amorphous Si3N4 with 4.3 NH2 and 4.3 NH per nm², band of the bend of NH bonded to Hf and Si (mixed with the Si-N stretch of NH bonded to Hf and Si; Hf-N stretch of NH bonded to Hf and Si; one mode per cell) at the reacting site after the step N-H* + HfCl4 → N-HfCl3* + HCl, 1.2 nm² cell by r²SCAN+rVV10 (remark: such values missed their lab check in r2SCAN+rVV10; one small patch, and a learned potential made the glass; the product may have lower forms) → ν̃_harm 940 cm^-1
adsorbate-free Mo(110), band of the scissor of CH2 bonded to two Mo and O (one mode per cell) at the reacting site after the step OMe* → H2C=O* + H* (earlier: OMe is adsorbed alone), 1.1 nm² cell by rev-vdW-DF2 (remark: such values missed their lab check in r2SCAN+rVV10; the product may have lower forms) → ν̃_harm 1365 cm^-1
H/Si(100)-(2×1) at 1 ML coverage (one H on each dimerized Si), band of the antisymmetric Si-O stretch of O bonded to C and Si (mixed with the O-C stretch of CH3 bonded to O; one mode per cell) at the reacting site after the step Si-H* + SiPh(OMe)3 → Si-SiPh(OMe)2* + MeOH, 1.2 nm² cell by rev-vdW-DF2 (remark: the product may have lower forms) → ν̃_harm 777 cm^-1
α-cristobalite SiO2(101) with 4.9 single silanols per nm², band of the Hf-O stretch of OH bonded to Hf (mixed with the bend of OH bonded to Hf; the 2nd highest in wavenumber of 3 such; one mode per cell) at the reacting site after the step O-HfCl(OH)2* + H2O → O-Hf(OH)3* + HCl (earlier: HfCl4 binds at O-H and loses Cl as HCl, then H2O replaces the grafted group's Cl with OH, releasing HCl (twice)), 1.6 nm² cell by PBEsol (remark: such values missed their lab check in r2SCAN+rVV10; the product may have lower forms) → ν̃_harm 618 cm^-1
adsorbate-free Ir(111), band of the Zn-C stretch of CH2 bonded to C and Zn (one mode per cell) at the reacting site before the step ZnEt* → Zn* + Et* (earlier: ZnEt2 dissociates at its bond to Et), 1.0 nm² cell by PBEsol (remark: such values missed their lab check in r2SCAN+rVV10) → ν̃_harm 510 cm^-1
hydroxylated monoclinic HfO₂(1̄11) with terminal and bridging OH densities of 2.3 and 2.3 nm⁻² respectively, band of the bend of OH bonded to two Hf (the higher in wavenumber of 2 such; 2 modes per cell) at the reacting site before the step O-H* + SiCl4 → O-SiCl3* + HCl, 1.3 nm² cell by rev-vdW-DF2 (remark: such values missed their lab check in r2SCAN+rVV10) → ω_harm (intensity-weighted mean) 1075 cm^-1
hydroxylated α-Al2O3(0001), with 15.3 bridging OH per nm², band of the O-H stretch of weakly hydrogen-bonded OH bonded to two Al (mixed with the O-H stretch of hydrogen-bonded OH bonded to two Al; one mode per cell) at the reacting site after the step O-H* + SiH2Cl2 → O-SiH2Cl* + HCl, 1.4 nm² cell by r²SCAN+rVV10 (remark: such values missed their lab check in r2SCAN+rVV10; the product may have lower forms) → ν̃_harm 3795 cm^-1, harmonic frequency ω of the deuterated analog (D for H) 2763 cm^-1
zinc-blende BN, pair made of the H interstitial and Si substituting for B, charge 0, C3v symmetry, local vibrational mode: the highest of 2, mainly a stretch of Si-H by r2SCAN → ν_harm 2698 cm^-1, wavenumber ν̃ in the harmonic approximation for ²H on the defect's H site 1935 cm^-1